First-principles data

When wurtzite AlN with Y on 33.3% of the cation sites ((0001) film at -2% biaxial strain, one quasi-random Al32Y16N48 cell, single domain) is calculated with LDA (remark: the same calculation in r2SCAN+rVV10 missed its lab check), the piezoelectric strain coefficient d33,f of a clamped thin film, normal to the film plane is 7.22 pm/V.